Computed values

PBEsol+U gives CaO4Ti2 (Cmcm, #63) (-0.8% uniaxial strain along [010]) an electronic density of states near the Fermi level (within about 0.4 eV) of 0.360 states/eV per atom.